1. elementary step N₂* → 2 N* on Ti₅Si₃(0001) with mixed Si/Ti termination: harmonic transition-state theory on RPBE//rev-vdW-DF2 (remark: the program warned about an electronic state; an adsorbed atom has sunk below the surface) common logarithm of the rate constant of the back reaction in s⁻¹ per site, at 300 °C and unit coverages -40.6